DFT results

Formula	Space group	Case	Functional	Remark	Result
Mg3Hf3Zr	P63/m	-	HSE06	-	N(E) within ~0.4 eV of EF 0.662 states/eV per atom
α-ditantalum carbide	No. 164	Cl(C) defect, 25% Cl	LDA	-	N(E) within ~0.4 eV of EF 0.475 states/eV per atom
Ba2AuN2 (barium gold nitride)	No. 15	(0 1 0) surface, 6.4 Å film	PBEsol	-	N(E) within ~0.2 eV of EF 0.770 states/eV per atom
intermetallic Zr2Zn3 (1 0 0) surface	No. 43	9.3 Å film	PET-OMat-S (machine-learned potential)	-	surface energy σ 1.51 J/m²
Co8NiB2Si4	I-42m	neutral Ni-on-Co antisite, 30-atom cell, from the pure elements	SOGGA	doubtful: it includes the strain energy of another functional's geometry	E_form -0.03 eV
intermetallic Ta4NbMo2	No. 65	-	HSE12s+SOC	-	computed E_gap 0.00 eV
Bi3InSe6	Cm	Si substituting for Bi (site 2 of 3), 1 in 9	rVV10	-	lattice parameter a 7.189 Å; lattice parameter b 4.162 Å; lattice constant c 19.31 Å; mean dopant–neighbour distance over the 6 closest atoms 2.856 Å; volume change per atom -1.292 %
Nb5Al3	-	(101) film, about 11 Å thick, with Ta for the outermost Nb	LDA	-	N(E) within ~0.2 eV of EF 0.900 states/eV per atom